Relaxed structures from a DFT study of one added water molecule (whole or as two hydroxyls) in amorphous In-Ga oxide (In:Ga = 3:1)

They can include metastable forms and reference structures, such as a clean host or a free molecule. Learned potentials proposed many of the starting structures, and made any amorphous part.

A periodic cell (Ga18H2In54O109), relaxed in r2SCAN:
183
Lattice="13.3577 0 0 0 13.3577 0 0 0 13.3577" pbc="T T T"
Ga 11.715 10.356 0.047
In 8.193 6.773 0.13
In 0.863 8.612 0.147
O 2.185 13.319 0.067
O 8.7 2.277 0.22
In 13.232 4.586 0.214
O 0.16 10.56 0.235
O 11.693 8.51 0.398
O 8.327 8.843 0.389
O 11.535 5.87 0.499
O 2.726 10.102 0.737
O 6.273 6.276 0.802
O 11.714 3.126 0.934
In 10.009 4.371 0.912
Ga 11.578 13.208 0.888
O 10.686 11.53 0.973
O 3.508 2.464 1.061
Ga 4.272 9.203 1.31
In 1.317 1.624 1.448
In 1.413 11.809 1.432
O 13.266 13.314 1.514
O 6.405 3.114 1.596
In 6.511 11.939 1.614
O 1.277 4.451 1.737
O 4.9 13.181 1.754
In 2.607 6.072 1.903
O 1.059 7.576 1.851
O 9.349 6.314 1.974
O 10.531 0.577 2.246
In 8.061 2.007 2.168
In 11.426 7.135 2.223
O 4.029 7.654 2.249
Ga 8.424 9.091 2.178
O 5.473 10.233 2.187
Ga 4.736 3.093 2.333
O 7.824 0.008 2.518
O 8.043 10.785 2.744
O 9.421 3.459 2.784
O 4.295 4.835 2.821
O 2.223 0.305 2.934
In 11.385 2.395 2.893
In 5.749 6.485 2.857
In 9.7 12.082 2.853
O 0.099 2.263 3.248
O 9.912 8.599 3.153
O 0.859 10.729 3.229
O 7.159 8.137 3.275
O 12.022 5.343 3.408
In 1.073 8.612 3.577
In 4.211 0.17 3.684
In 0.541 4.3 3.737
O 4.86 2.153 3.941
O 11.17 11.146 3.95
O 1.872 5.982 4.017
O 12.455 8.032 3.966
In 8.783 6.91 4.073
In 6.332 10.127 4.114
O 7.432 5.346 4.242
Ga 7.383 0.095 4.377
Ga 12.955 11.41 4.377
O 5.922 12.367 4.398
O 7.48 1.944 4.517
In 1.283 1 4.711
O 10.547 2.215 4.807
In 3.422 4.872 4.843
O 12.913 13.168 4.828
O 2.099 3.135 4.856
In 8.923 3.621 4.938
O 4.877 6.605 4.912
O 4.422 9.921 4.867
O 8.947 12.664 4.929
In 10.96 9.297 4.977
In 12.193 6.243 5.323
O 2.003 8.687 5.319
O 10.355 7.303 5.516
O 3.189 13.129 5.5
In 11.084 0.416 5.592
Ga 5.988 2.58 5.59
O 7.603 10.093 5.758
O 13.097 4.415 5.937
In 3.919 8.147 5.886
O 12.757 10.3 5.899
O 4.904 4.038 6.038
O 10.222 4.809 6.18
In 6.37 5.665 6.187
In 3.965 11.306 6.252
O 7.779 7.216 6.436
Ga 8.865 11.47 6.404
O 7.457 3.789 6.536
O 5.561 1.216 6.737
O 10.073 10.085 6.717
O 1.291 1.173 6.844
In 1.444 3.309 6.886
O 2.493 5.182 7.026
O 13.294 7.279 7.004
In 0.9 9.311 6.966
Ga 7.192 8.872 7.094
O 10.316 12.65 7.143
O 11.643 1.593 7.255
O 5.353 8.955 7.294
In 3.47 0.82 7.41
In 11.573 3.701 7.383
In 9.527 6.408 7.364
O 2.313 10.776 7.451
Ga 1.553 6.572 7.692
O 2.738 7.972 7.748
O 4.963 12.325 7.719
O 7.712 11.921 7.839
O 5.22 6.212 7.936
Ga 6.588 0.154 7.96
In 11.507 11.029 7.963
O 8.002 1.349 8.095
O 3.098 2.716 8.148
In 4.269 4.394 8.186
O 13.234 12.253 8.221
In 9.95 0.982 8.52
O 0.057 3.13 8.466
In 13.207 0.954 8.581
In 7.841 3.452 8.712
O 10.307 7.81 8.658
O 9.957 3.166 8.77
O 7.846 9.034 8.822
O 12.982 9.587 8.789
Ga 1.515 11.699 8.811
O 11.808 5.31 8.929
In 4.529 8.003 8.999
O 5.803 3.39 9.094
In 12.283 7.434 9.086
O 8.65 5.532 9.172
O 2.769 13.043 9.179
Ga 8.255 10.802 9.262
O 0.93 6.5 9.447
O 10.008 11.287 9.596
In 4.721 11.793 9.71
O 5.962 0.242 9.8
O 11.409 0.406 9.805
In 0.403 4.467 9.946
O 4.229 9.82 10.035
In 8.807 7.488 10.153
In 10.419 4.601 10.435
O 6.879 11.001 10.51
O 0.546 1.207 10.567
O 1.267 11.208 10.608
In 5.474 2.197 10.716
O 4.108 6.891 10.682
Ga 13.215 9.974 10.707
O 2.261 4.549 10.84
O 7.675 2.711 10.953
O 12.39 8.332 11.021
Ga 10.781 12.531 11.022
H 10.163 9.884 11.186
O 9.04 0.023 11.305
In 2.136 0.107 11.253
In 2.112 6.628 11.341
O 10.316 6.521 11.413
O 9.354 9.364 11.423
O 10.524 2.79 11.465
O 12.53 4.235 11.54
O 3.565 1.744 11.573
O 7.192 7.525 11.598
O 1.757 8.734 11.639
O 11.68 10.899 11.577
In 7.05 12.856 11.58
O 3.958 12.149 11.694
Ga 9.084 1.807 11.828
In 12.47 2.046 11.879
In 3.277 10.127 11.897
O 5.186 4.126 12.099
In 6.793 9.559 12.199
In 5.122 6.383 12.411
Ga 11.828 7.11 12.377
H 9.335 9.193 12.399
O 11.494 0.28 12.493
O 6.113 1.102 12.549
In 3.019 3.613 12.557
O 0.35 6.57 12.626
O 8.573 4.877 12.851
O 4.894 8.906 12.892
O 0.929 2.696 13.04
In 6.98 3.505 12.958
O 7.035 11.44 13.095
O 3.167 5.814 13.194
In 4.221 0.605 13.346

A periodic cell (Ga18H2In54O109), relaxed in HSE06:
183
Lattice="13.3577 0 0 0 13.3577 0 0 0 13.3577" pbc="T T T"
In 4.223 0.629 0.013
Ga 11.717 10.336 0.044
In 0.853 8.571 0.098
O 2.208 13.316 0.057
O 8.679 2.289 0.226
In 13.206 4.567 0.215
In 8.17 6.791 0.163
O 0.166 10.515 0.184
O 11.683 8.498 0.389
O 8.333 8.845 0.416
O 11.535 5.881 0.514
O 2.773 10.156 0.731
O 6.261 6.284 0.81
Ga 11.6 13.185 0.879
O 11.678 3.163 0.972
In 10.003 4.415 0.97
O 10.708 11.518 0.971
O 3.508 2.475 1.062
Ga 4.286 9.227 1.317
In 1.305 1.586 1.448
In 1.422 11.764 1.361
O 13.294 13.265 1.492
O 6.389 3.117 1.58
In 6.508 11.946 1.622
O 1.254 4.496 1.72
O 1.12 7.637 1.843
O 4.902 13.187 1.76
In 2.602 6.09 1.908
O 9.349 6.329 2
O 10.57 0.552 2.239
In 8.032 2.028 2.163
In 11.413 7.141 2.23
O 4.041 7.664 2.231
Ga 8.411 9.103 2.203
O 5.474 10.25 2.221
Ga 4.731 3.111 2.335
O 7.837 0.028 2.497
O 8.045 10.803 2.745
O 9.398 3.451 2.801
O 4.298 4.848 2.828
In 9.706 12.086 2.843
In 11.364 2.38 2.89
In 5.732 6.511 2.866
O 2.234 0.369 2.959
O 0.079 2.275 3.232
O 9.898 8.599 3.172
O 0.861 10.757 3.196
O 7.153 8.143 3.29
O 12.035 5.371 3.419
In 1.06 8.664 3.562
In 4.211 0.189 3.685
In 0.536 4.306 3.712
O 4.864 2.159 3.933
O 12.459 8.044 3.942
O 11.175 11.136 3.912
O 1.875 5.96 4.007
In 8.778 6.926 4.096
In 6.322 10.163 4.136
O 7.447 5.361 4.261
Ga 12.948 11.431 4.336
Ga 7.396 0.102 4.352
O 5.928 12.391 4.37
O 7.473 1.944 4.522
In 1.268 1.03 4.704
O 10.529 2.201 4.796
In 3.414 4.873 4.841
O 12.908 13.18 4.818
O 2.07 3.152 4.856
O 4.867 6.612 4.92
O 4.431 9.942 4.922
O 8.941 12.656 4.911
In 8.915 3.619 4.95
In 10.97 9.305 4.962
In 12.211 6.262 5.317
O 1.998 8.678 5.302
O 10.375 7.303 5.518
O 3.193 13.14 5.503
In 11.106 0.441 5.604
Ga 5.985 2.57 5.593
O 7.591 10.09 5.766
O 12.77 10.301 5.842
In 3.915 8.156 5.889
O 4.905 4.037 6.013
O 13.084 4.439 5.951
O 10.203 4.798 6.196
In 6.368 5.667 6.179
In 3.901 11.322 6.268
O 7.792 7.205 6.438
Ga 8.847 11.482 6.388
O 7.443 3.784 6.539
O 10.084 10.123 6.679
O 1.279 1.187 6.828
O 5.555 1.216 6.754
In 1.438 3.318 6.884
In 0.869 9.303 6.932
O 2.494 5.173 7.03
O 13.312 7.285 7.014
Ga 7.197 8.858 7.097
O 10.297 12.687 7.126
O 11.647 1.619 7.26
O 5.369 8.886 7.306
In 3.456 0.815 7.409
In 11.583 3.722 7.389
In 9.526 6.4 7.362
O 2.262 10.76 7.446
Ga 1.569 6.57 7.697
O 2.758 7.958 7.738
O 4.934 12.318 7.722
O 7.701 11.928 7.83
O 5.237 6.164 7.94
In 11.472 11.066 7.946
Ga 6.581 0.161 7.976
O 7.997 1.353 8.144
O 3.102 2.71 8.117
In 4.298 4.354 8.149
O 13.205 12.266 8.219
In 9.953 1.013 8.508
O 0.072 3.132 8.474
In 13.207 0.961 8.577
In 7.835 3.459 8.714
O 10.321 7.773 8.66
O 12.894 9.598 8.744
O 9.95 3.182 8.757
O 7.881 9.036 8.808
Ga 1.477 11.685 8.813
O 11.832 5.3 8.943
In 4.534 7.962 9.002
O 5.804 3.367 9.114
In 12.293 7.426 9.095
O 8.658 5.53 9.176
O 2.732 13.028 9.162
Ga 8.251 10.805 9.25
O 0.946 6.484 9.448
O 9.994 11.314 9.581
In 4.715 11.77 9.698
O 5.953 0.218 9.809
O 11.389 0.419 9.798
In 0.4 4.469 9.951
O 4.269 9.793 10.027
In 8.83 7.477 10.157
In 10.435 4.585 10.424
O 6.902 10.992 10.523
O 0.546 1.163 10.564
Ga 13.088 10.032 10.641
O 1.215 11.129 10.573
In 5.494 2.183 10.737
O 4.151 6.842 10.684
O 2.232 4.521 10.883
O 7.669 2.727 10.98
O 12.459 8.338 11.024
Ga 10.749 12.558 11.02
In 2.171 0.123 11.241
H 10.161 9.909 11.231
O 9.028 0.031 11.351
O 10.525 2.774 11.442
O 10.37 6.504 11.372
In 2.145 6.582 11.351
O 9.372 9.353 11.441
O 12.542 4.193 11.541
O 3.576 1.75 11.584
O 7.246 7.538 11.612
O 11.617 10.905 11.577
O 3.914 12.123 11.643
In 7.049 12.837 11.585
O 1.926 8.624 11.728
Ga 9.077 1.821 11.845
In 12.476 2.027 11.854
In 3.333 10.092 11.899
O 5.199 4.115 12.12
In 6.822 9.556 12.208
In 5.114 6.345 12.429
Ga 11.836 7.099 12.376
H 9.333 9.181 12.411
O 11.511 0.277 12.491
O 6.097 1.065 12.539
In 3.017 3.603 12.58
O 0.338 6.547 12.613
O 8.583 4.906 12.903
O 4.938 8.931 12.913
In 6.999 3.538 12.963
O 0.9 2.666 13.07
O 7.01 11.438 13.105
O 3.179 5.779 13.211
